Computed values

crystal; space group; case; method; remark; result
WGeSi; I4mm; (100)-oriented surface, thickness t = 9.8 Å; DFT (PBEsol); -; work function φ 4.88 eV
CsRbLu2Se4; C2/m; (010)-oriented surface, thickness t = 6.3 Å; DFT (PBE); -; ionization potential (IP) 3.91 eV
marcasite sodium superoxide; -; (010)-oriented surface, thickness t = 8.3 Å; DFT (r2SCAN); doubtful: it includes the strain energy of another functional's geometry; surface energy σ 0.42 J m⁻²
TaWS2Se2; P3m1; As-for-S substitution (As_S) (next to 3 W), 12.5% As doping, -2.4% biaxial strain in the (0001) plane; PBE+D3(BJ); -; "lattice parameter along the a axis 3.211 angstrom; length of lattice vector c 12.35 angstrom; doped-site bond distance d_avg, averaged over the 3 nearest neighbours 2.539 angstrom; relative change in volume per atom -0.692 %"